* Pt8(SO4)7(SeO4) [No. 5], (10-1)-oriented surface: r2SCAN meta-GGA surface energy 0.71 J/m²